DFT results

When thortveitite-type Mn2As2O7 is calculated with DFT-r2SCAN (remark: not the ground state), the largest local magnetic moment (spin contribution) is 4.386 μ_B.

We ran DFT-r2SCAN on CaS2 (space group I4/mcm, #140) and found that its volume per atom is 21.0 Å3/atom.

We ran optPBE-vdW on Ti2CuGe (space group P4/mmm) (+0.5% biaxial strain in the (001) plane) (remark: without LO-TO splitting) and found that its maximum zone-center phonon frequency (no LO-TO splitting) is 303 cm-1.

When TiWCN (space group Pmn2_1, #31) is calculated with DFT-PBEsol (remark: without LO-TO splitting), the maximum zone-center phonon frequency (no LO-TO splitting) is 737 cm-1.

When InAu2AsS4 (space group P1, #1) is calculated with HLE17 (remark: doubtful), the hole effective mass (harmonic mean over directions) is 1.229 m_0.

When zinc-blende ScN is calculated with DFT-r2SCAN, the a is 4.872 Å, the volumetric mass density is 3.387 g/cm^3, the average nearest-neighbor distance is 2.110 Å and the Sc–neighbour distance averaged over the 4 closest atoms is 2.110 Å. When ScN (B1, Fm-3m) is measured, the density is 4.21 g/cm³.

We ran DFT-r2SCAN on L10 AuCu (space group P4/mmm, #123) (ε = -2.4% along [001], all other strain components zero) and found that its density of states within about 0.2 eV of the Fermi energy is 0.282 states/eV per atom.

We ran r2SCAN+D3(BJ) on NbMoS3Se (space group P3m1, #156) (under uniaxial strain of -1.5% in the [11-20] direction) and found that its a is 3.285 Å, its cell length c is 12.38 Å, its volumetric mass density is 5.277 g/cm^3, its average nearest-neighbor distance is 2.449 Å, its minimum first-shell coordination distance d_min of Se is 2.522 Å and its first-shell Se bond distance (max.) is 2.536 Å.

When GdIr3Pt2 (space group Cmmm, #65) is calculated with DFT-HSE06, the theoretical VBM–CBM gap is 0.00 eV.

We ran DFT-PBEsol on KYSeTe (space group R3m, #160) and found that its formation enthalpy is -1.57 eV per atom.

We ran HISS+SOC on TiPdAuIn (space group F-43m, #216) and found that its density of states within about 0.2 eV of the Fermi energy is 0.417 states/eV per atom and its mean magnitude of the group velocity on the Fermi surface is 5.775 10⁵ m/s.

When ScTiIr (space group P-62m, #189) is calculated with DFT-PBEsol (remark: doubtful), the resistivity ρ at 300 K is 156.6 μΩ·cm.

We ran DFT-PBEsol on Ba2IrO6 (space group Fm-3m, #225) and found that its B0 is 65 GPa.

We ran DFT-PBEsol on La3SnP4 (space group Pm-3m, #221) (remark: doubtful: the cell and its end members may not have kept one structure) and found that its alloy formation enthalpy from the Fm-3m parent compounds SnP and LaP is 110.9 meV per atom.

When InGaS2 (space group R3m, #160) is calculated with SevenNet-l3i5+D3(BJ) (machine-learned potential), the frequency of the lowest Γ-point optical mode (negative values denote imaginary frequencies) is 47.02 cm-1.

We ran DFT-PBEsol on BaAgZn2Ga (space group Imm2, #44) (external pressure of 3 GPa) and found that its frequency of the lowest Γ-point optical mode (negative values denote imaginary frequencies) is 36.43 cm-1.

We ran DFT-r2SCAN on Sc2Co2MnFeGe4 (space group C222) (remark: not the ground state) and found that its formation enthalpy is -0.43 eV per atom.

We ran optB88-vdW on NaSrSb (space group F-43m, #216) and found that its formation enthalpy is -0.91 eV per atom.

We ran MS0 on In3GaTe2Se2 (space group Cm) and found that its electron effective mass is 0.14 m_0.

When Cu4P (space group I4/m) (on the lattice of Cu4As) is calculated with HSE12, the density of states within about 0.2 eV of the Fermi energy is 0.247 states/eV per atom.

We ran r2SCAN+rVV10 on HfSn4S10 (space group C2/m, #12) and found that its hole effective mass (harmonic mean over directions) is 0.678 m_0.

We ran DFT-HSE06 on TaNbW2C2 (space group P3m1, #156) and found that its density of states within about 0.2 eV of the Fermi energy is 0.305 states/eV per atom.

When chalcopyrite CuBSe2 (space group I-42d, #122) is calculated with AFQMC, the crystal binding energy relative to isolated atoms is 3.963 eV per atom.

We ran PBEsol+D3(BJ) on CaS3 (space group Aea2, #41) and found that its formation enthalpy is -1.22 eV per atom.

When Li2ZnPbO4 (space group I-42m, #121) (at the lattice parameters of Li2CdPbO4) is calculated with r2SCANh, the theoretical minimum direct band gap is 1.613 eV.

When Ga4P2AsSb (space group Pmm2, #25) is calculated with PET-MAD-S 1.6 (machine-learned potential), the arithmetic mean of the Voigt and Reuss shear moduli is 41.13 GPa, the E_VRH is 102.0 GPa, the Poisson's ratio from the Hill-averaged bulk and shear moduli is 0.240, the HV (empirical estimate) is 6.211 GPa, the polycrystalline P-wave velocity is 4.961 km s⁻¹ and the isotropic aggregate VS is 2.903 km s⁻¹.

We ran DFT-r2SCAN on Hf2SnC MAX phase (remark: without LO-TO splitting) and found that its maximum zone-center phonon frequency (no LO-TO splitting) is 582 cm-1.

We ran DFT-PBEsol on Lu2TaNbSe8 (space group C2, #5) and found that its volume per atom is 23.2 Å3/atom.

We ran DFT-r2SCAN on Mg2SiS4 (space group Fd-3m, #227) and found that its formation enthalpy is -1.21 eV per atom.

When ZrTaP (space group P-62m, #189) is calculated with rMS-RPBEl, the formation enthalpy is -0.91 eV per atom.

When Be2Br3Cl (space group P1) is calculated with r2SCAN+D3(BJ), the volume per atom is 25.5 Å3/atom.

When MgZn3Se2Te2 (space group P3m1) (-1.2% biaxial strain in the (0001) plane) is calculated with DFT-HSE06, the strain component in the direction normal to (0001) is 0.720 %.